First-principles data

Crystal, Symmetry, Theory, Result
BaSc2Pt9, R-3m, r²SCAN, "ε″ (interband, 3 eV) 15; ε″ (interband, 5 eV) 5.5"
LaMg4Pd, Pmma, r²SCAN, "ε″ (interband, 3 eV) 6.5; ε″ (interband, 5 eV) 4.2"
RuB, Immm, r²SCAN, "ε″ (interband, 3 eV) 11; ε″ (interband, 5 eV) 13"
Mg5Zn2Ga5, C2/m, r²SCAN, "ε″ (interband, 0.5 eV) 142; ε″ (interband, 0.75 eV) 74; ε″ (interband, 1 eV) 50; ε″ (interband, 1.25 eV) 34; ε″ (interband, 1.5 eV) 31; ε″ (interband, 2 eV) 27"
Zn12InGa7, R-3m, r²SCAN, "ε″ (interband, 0.5 eV) 282; ε″ (interband, 0.75 eV) 185; ε″ (interband, 1 eV) 115; ε″ (interband, 1.25 eV) 71; ε″ (interband, 1.5 eV) 49; ε″ (interband, 2 eV) 25"
Sc3ZnC4, Immm, r²SCAN, "ε″ (interband, 3 eV) 8.3; ε″ (interband, 5 eV) 9.0"
TaCoIr2, P4/mmm, r²SCAN, "ε″ (interband, 3 eV) 35; ε″ (interband, 5 eV) 11"
Y3Ru2Au, P4/mmm, r²SCAN, "ε″ (interband, 0.5 eV) 66; ε″ (interband, 0.75 eV) 46; ε″ (interband, 1 eV) 33; ε″ (interband, 1.25 eV) 25; ε″ (interband, 1.5 eV) 17; ε″ (interband, 2 eV) 13"
Zr2Si, I4/mcm, r²SCAN, "ε″ (interband, 3 eV) 15; ε″ (interband, 5 eV) 8.4"
MoPd, Pmma, r²SCAN, "ε″ (interband, 0.5 eV) 56; ε″ (interband, 0.75 eV) 50; ε″ (interband, 1 eV) 53; ε″ (interband, 1.25 eV) 48; ε″ (interband, 1.5 eV) 42; ε″ (interband, 2 eV) 32"
Y2Ir7, R-3m, r²SCAN, "ε″ (interband, 3 eV) 17; ε″ (interband, 5 eV) 8.6"
LaHgGe, C2/m, r²SCAN, "ε″ (interband, 0.5 eV) 42; ε″ (interband, 0.75 eV) 32; ε″ (interband, 1 eV) 34; ε″ (interband, 1.25 eV) 27; ε″ (interband, 1.5 eV) 23; ε″ (interband, 2 eV) 13"